Calculated properties

We ran r2SCAN+rVV10 on r2SCAN geometries on an extra W atom in amorphous LaAlO3 (charge +3, Fermi level at mid-gap, mean over cells' lowest sites) (remark: not checked against measurements; a learned potential made the glass) and found that its E_sol (ref. bulk W) is 1.73 eV and its solution energy relative to a free W atom is -6.62 eV.

When a cadmium-on-tellurium antisite defect in CdTe (charge 0, atom: Cd with 4 Cd at 2.83 to 2.90 Å, part of the defect) is calculated with r2SCAN ΔSCF (remark: such values missed their lab check, which had only other elements), the E_B(Cd 3d) − E_B(Cd 3d, perfect crystal) is 0.16 eV, the initial-state term of ΔE_B(Cd 3d) (defective minus perfect crystal) is 0.29 eV and the screening contribution to the Cd 3d binding-energy shift with respect to the pristine crystal is -0.13 eV.

When an O atom (bonded to 1 In, 1 Ga and 2 Zn at 1.88 to 2.37 Å) in non-crystalline In–Ga–Zn oxide with [In]:[Ga]:[Zn] = 1:2:1 (pristine, quenched model 5) is calculated with r2SCAN with semicore states (remark: such values missed their lab check; a learned potential made the glass), the ¹⁷O C_Q is -2.55 MHz.

We ran r2SCAN+rVV10 on vacancy-compensated Mg-doped Hf₀.₇₅Zr₀.₂₅O₂ in the antipolar Pbca structure, 6.25% Mg on cation sites, 3.12% V_O on O sites (fully relaxed Hf₂₃Zr₇Mg₂O₆₂ supercell, one special quasi-random structure) and found that its cell volume per cation is 32.99 Å³.

We ran PBEsol on wurtzite ZnS with Mg on 4.17% of the cation sites (stress-free, one quasi-random Zn46Mg2S48 cell) (remark: not checked against measurements) and found that its thickness coupling coefficient kt² is 0.3 %.

We ran HSE06 on the oxygen interstitial in cubic ordered ZnSe₀.₂₅S₀.₇₅ (P4̄3m) (ordered alloy) (remark: a lower state may be missing; a charge may not be stable; this method missed its lab check on levels) and found that its zero-phonon energy for electron capture at a centre of charge +1 is 2.71 eV, its relaxation energy for electron capture in charge state +1 is 0.62 eV, its ⟨ħω⟩ (e⁻ capture, initial q = +1) is 65 meV, its HR factor S, lower limit (e⁻ capture, charge state +1) is 9.5, its classical barrier for nonradiative electron capture in the +1 charge state is 1.76 eV and its emission peak energy for radiative electron capture in charge state +1 is 2.09 eV.

We ran r2SCAN on the recoil ejection of AlBr from the surface of initially bare Al(111), then modified (added Br: 4.8 per nm²) (kick along the outward normal to the group AlBr as a whole with ligands that it shared with its neighbours, which has 7 Al-Al and 1 Br-Al bonds to the surface and whose Al lies 3.38 Å below the highest atom, 0.83 nm² cell at 0 K) (remark: this method missed its lab check on differences between elements' cohesive energies) and found that its neutral AlBr removal energy at frozen geometry is 2.84 eV.

When boron incorporated on the silicon sublattice next to the fluorine interstitial in 4H-CSi (4H polytype, charge -1, spin 1/2, on the quasi-cubic site of Si, about C1 symmetry, nucleus: F with 1 B at 1.39 Å, part of the defect, 1.9 Å from the atom with the most spin) is calculated with PBEsol on HSE06 geometries (remark: this charge is never the stable one), the N↑ − N↓ in the atom's Voronoi cell is 0.079 electrons.

We ran B3LYP-D4/C-PCM with no outer waters on the [RuI₂(H₂O)₄]⁺ cation in water (octahedral structure, 2S + 1 = 2) and found that its harmonic frequency of the highest-energy normal mode is 3766 cm⁻¹.

When gaseous CHF3 (name: trifluoromethane) is calculated with binary-encounter-Bethe (BEB) theory on G0W0 levels//ωB97X-D3(BJ) (remark: not checked against measurements), the electron-impact total ionization cross section (TICS) at 500 eV is 3.33 Å² and the electron-impact total ionization cross section (TICS) at 1000 eV is 2.13 Å².

When ruthenium incorporated on the zirconium sublattice in monoclinic O₂Zr (charge +2, spin 1, about C1 symmetry, nucleus: O with 1 Ru at 2.11 Å, 3 Zr at 2.22 to 2.32 Å and 2 O at 2.38 to 2.40 Å, 2.11 Å from the atom with the most spin) is calculated with DD-PBE0 on HSE06 geometries (remark: the ground state is unsure), the isotropic part of the ¹⁷O hyperfine tensor is 1.92 MHz, the ¹⁷O anisotropic hfi parameter (A∥ − a)/2 is 4.79 MHz, the ¹⁷O quadrupolar coupling constant C_Q is -7.01 MHz and the N↑ − N↓ in the atom's Voronoi cell is -0.033 electrons.

When an O atom (bonded to 1 Ti at 1.98 Å and 2 Hf at 2.02 to 2.06 Å; 4.1 Å from the defect's centre; 2.0 Å into the amorphous HfO2 from the electrode's outer plane) at O on C's site (2.0 Å into the electrode from the electrode's outer plane) in a stack of Ti₃AlC(001)/a-HfO₂/Ti₃AlC(001) MIM structure is calculated with PBEsol ΔSCF on r2SCAN geometries (remark: atoms' shifts narrowly missed their lab check; one small model of the interface; the stack's own moments are left out; the oxide's binding energies are probably too high), the O 1s XPS peak position in binding energy (E_F = 0, calibrated to one measured peak) is 531.03 eV.

When Mn on Ga's site next to a vacancy of N in wurtzite GaN (P63mc) (net spin 3 μB at charge +2 and 4 μB at charge +1) is calculated with HSE06 + one-dimensional multiphonon theory (remark: from an extrapolated curve; other routes probably dominate; such values missed their lab check badly, and real capture can be far faster), the direct multiphonon-emission cross section for conduction-band electron capture at 300 K, q = +2 is 3e-24 cm², the direct multiphonon-emission cross section for conduction-band electron capture at 450 K, q = +2 is 5.8e-23 cm², the direct multiphonon electron capture coefficient at 300 K for the defect in charge state +2 is 7.9e-17 cm³/s and the thermal activation energy of σ_n near 300 K, electron capture at q = +2 is 0.16 eV.

When a gadolinium substitutional in Si (net charge +1, off-centre Gd in the optimised geometry) is calculated with HSE06 (partly with r2SCAN force constants) + T-matrix (remark: not checked against measurements; from a small supercell, whose images affect the defect strongly), the frequency of the lowest phonon-scattering resonance, sharp or broad, determined from scattering phase shifts is 1.4 THz.

We ran r2SCAN+rVV10 on a free-standing HfO₂ slab (parent phase: polar orthorhombic Pca21, orientation: (101), cation layers: 8) (in-plane lattice biaxially strained by +1.5%, c is the polar axis, negative face decorated with H⁺ and positive face with OH⁻, each at 1 per 37 Å²) (remark: not checked against measurements; the bare film is only metastable; sensitive to the arrangement of H) and found that its change in ionization potential relative to the bare film (from the bulk VBM, averaged over both surfaces) is 0.21 eV.

When a Zn atom (bonded to 3 O; 2.86 Å from the defect) at interstitial H (charge -1; as H on metal; nearest metals Ga at 1.6 Å, Ga at 2.6 Å, Ga at 2.7 Å, Ga at 2.8 Å and Zn at 2.9 Å) in Ga-Zn-O in the amorphous phase (Ga:Zn at. ratio 5:1) is calculated with HSE06 on r2SCAN geometries (remark: such values missed their lab check; a learned potential made the glass; usually not the lowest form at this charge), the QCC C_Q for Zn-67 is 52.4 MHz.

We ran r2SCAN+rVV10 on wurtzite GaN co-doped with Mg (12.5% of cation sites) and W (4.17% of cation sites) (cell and ions relaxed to zero stress, one Ga₄₀Mg₆W₂N₄₈ SQS cell, single ferroelectric domain) (remark: this method missed its lab check) and found that its d33 is 4.1 pm/V, its d31 is -1.8 pm/V, its d15 is -3.1 pm/V and its effective piezoelectric coefficient d33,f of a clamped film along c is 2.97 pm/V.

When the gas-phase oxidative addition TaHCp2 + GeH4 → TaH2(GeH3)Cp2 is calculated with ωB97X-D3(BJ), the reaction entropy change ΔS at 298 K and a pressure of 1 bar is -162.9 J/(mol K) and the reaction zero-point energy change ΔE_ZPE is 14.5 kJ/mol.

We ran HSE06 on a near-interface V_Si decorated with H at the Si₄O₅N₂–Si(001) interface (3.4 Å on the silicon side of interface no. 1) (remark: one site in one model) and found that its net spin moment of the cell at charge -1 is 0.00 μB, its nearest-neighbor distance of the H atom, to Si, charge state -1 is 1.491 angstrom and its intrinsic atomic orbital (IAO) partial charge of H in charge state -1 is -0.09 e.

We ran r2SCAN with half a core hole on an O atom (neighbours Ga at 1.83 Å (which has 4 O), Ga at 1.84 Å (5 O), Zn at 2.16 Å (6 O)) in amorphous Ga-Zn oxide (Ga:Zn = 2:1) (defect-free, quenched sample 1, 1 eV broadening, energy scale calibrated to ZnO's measured peak) (remark: such values missed their lab check; a learned potential made the glass) and found that its E_onset (O K-edge, σ = 0.25 Mb) is 532.60 eV, its O K-edge XAS centroid (528–548 eV) is 539.31 eV, its position of the 1st of 2 absorption peaks at the O K edge is 535.9 eV and its photon energy of O K-edge absorption peak 2 of 2 is 539.2 eV.

When the indium–vacancy pair in Ge (overall spin moment 1 μB when the defect charge is -2, 0 μB when it is -3) is calculated with HSE06 (remark: it has rearranged away from the named sites; depends on the cell's size; such values missed their lab check), the E_rel (q = -2, from the q = -3 geometry) is 0.02 eV, the Huang-Rhys parameter for charge state -2, from the relaxed geometry of charge state -3 is 1.3, the ħω_eff, charge state q = -2, along the -2/-3 configuration coordinate is 17 meV, the E_rel (q = -3, from the q = -2 geometry) is 0.02 eV, the Huang-Rhys parameter for charge state -3, from the relaxed geometry of charge state -2 is 1.3 and the ħω_eff, charge state q = -3, along the -2/-3 configuration coordinate is 18 meV.

We ran B3LYP-D4/C-PCM with no outer waters on the [Pt(SO₄)₂(H₂O)₂]²⁻ anion in water (square planar, singlet, ligand bound by 2 sulfuryl O; ligand, in any protonation state: sulfate) and found that its d(Pt–O_sulfuryl) is 2.024 angstrom and its Pt–O_w bond distance is 2.065 angstrom.

When CH₂CHNCH(a) → CHCHNCH(a) + H(a) on the Al-terminated (100) face of NiAl is calculated with r2SCAN+rVV10//rev-vdW-DF2 (remark: the same calculation in rev-vdW-DF2 missed its lab check), the E_a from the adsorbed reactant is 0.86 eV.

We ran r2SCAN on Mg substituting for Sc at the Σ5 (310)[001] symmetric tilt grain boundary in L1_2-Al₃Sc (Sc substitutional site, 1.9 Å off the boundary plane, 1 solute/1.06 nm²) (remark: not checked against measurements) and found that its energy of the segregated solute minus that of the solute on a substitutional site in bulk Al₃Sc is -0.52 eV.

When the reaction Rh(cod)(Cp)* → Rh(Cp)* + cod* on Rh(211) precovered with 1.1 (Cp) per nm² (1.78 nm² cell, cod: 1,5-cyclooctadiene) is calculated with RPBE//rev-vdW-DF2 (remark: DFT didn't follow the whole path), the E_TS relative to the gas-phase reactant is 1.50 eV.

When the reaction CHOH* → COH* + H* on Al/Cu-terminated θ-CuAl2(101) is calculated with rev-vdW-DF2 (remark: not checked against measurements), the ΔE of reaction with adsorbates at infinite separation is 0.46 eV.

When interstitial O in a-InGaZnO₄ cooled at a rate of 270 K ps⁻¹ (at a site where it rests at charge 0 as a peroxide ion, with O bonded to Zn at 2.01 Å, Zn at 2.05 Å, In at 2.34 Å, and O bonded to Zn at 2.06 Å, Ga at 2.14 Å) is calculated with r2SCAN (remark: a learned potential made the glass; not checked against measurements, and a related check on crystals missed; a single hole may be bound too weakly; one site in one model; includes a lasting rearrangement of the glass; a lower form of another sort isn't counted), the effective correlation energy U is -0.74 eV.

We ran HSE06 + a hydrogenic model with r2SCAN's band mass on strontium incorporated on the bismuth sublattice in monoclinic BiSbTe₃ (P2/m) (ordered alloy) (remark: an unsure finite-size correction; spin-orbit coupling matters here, and is left out; this method missed its lab check) and found that its acceptor ionization energy (0/-) is 0.00 eV and its charge-state transition level (0/-) under the CBM is 0.63 eV.

We ran harmonic transition-state theory on optB88-vdW//rev-vdW-DF2 on the reaction CH2CN* → CH2* + CN* on Ni/Si-terminated NiSi(111) (remark: the same calculation in rev-vdW-DF2 missed its lab check on barriers) and found that its base-10 logarithm of the per-site reverse rate constant in s⁻¹ at 300 °C and unit coverages is -1.3.

When an added sulfur atom in amorphous Ta₂N (in one cell, at the highest saddle of the easiest endless path, with nearby atoms Ta 2.35, Ta 2.40, Ta 2.41, Ta 2.44, Ta 2.60, N 2.68, Ta 2.68 Å away, without zero-point energy) is calculated with RPBE on rescaled r2SCAN geometries (remark: not checked against measurements; an unconverged hop may be higher; for H in metallic glasses such barriers are mostly above the measured ones; a learned potential made the glass), the permeation activation energy E_P per atom relative to S₂ gas in its triplet state is 1.06 eV.

When the band of the bend of NH bonded to C and two Mo (mixed with the bend of CH bonded to two C and two Mo; the highest in wavenumber of 3 such; one mode per cell) at the reacting site after the step aniline → NHPh* + H* (aniline dissociates at a bond to H) on pristine Mo(110) (simulation cell of 1.1 nm²) is calculated with PBEsol (remark: not checked against measurements; the product may have lower forms), the out-of-plane IR intensity per cell is 2.1 km/mol.

We ran r2SCAN-D4/SMD//B3LYP-D4 on the aqueous cleavage of the Si-Si bond of SiH2(OH)-SiH3 (a cluster model of silicon) by OH⁻ with N(CH3)4⁺ (3 further explicit waters, etchant at 1 mol/L, its parts already together, associative path) (remark: this method missed its lab check; the change with temperature is unreliable) and found that its log10 of the reaction rate per bond in 1/s from the Eyring equation at 80 °C with the preassociated etchant complex at 1 M is 4.3.